{"formula": "Ni₂GeSi", "sg": "P2₁/m", "case": "Fᵢ", "xc": "DFT-r2SCAN", "remark": "with the framework broken", "binding energy of one added F atom [eV]": 0.13}
{"formula": "AlB2", "sg": "P6/mmm", "case": "(0001) surface", "xc": "DFT-r2SCAN", "work function [eV]": 4.85}
{"formula": "thortveitite-type Mn₂As₂O₇", "xc": "r2SCAN+U, with faces that a learned potential relaxed and DFT didn't", "formation energy of a 5 nm particle, from slabs that a learned potential relaxed and DFT didn't [eV per atom]": -1.673}
{"formula": "MoW₇Se₁₆", "sg": "P-6m2", "xc": "r2SCAN+rVV10", "binding energy of a hydrogen-like donor [meV]": 72.4, "orbital radius of a hydrogen-like donor [Å]": 8.7, "static permittivity that screens a point charge": 11.4}